{"compound": "InNi6As", "space_group": "P4/mmm", "system": "+2.4% (100) biaxial strain, out-of-plane dimension fixed", "method": "GGA-PBE", "remark": "doubtful", "density of states within about 0.2 eV of the Fermi energy [states/eV per atom]": 0.673}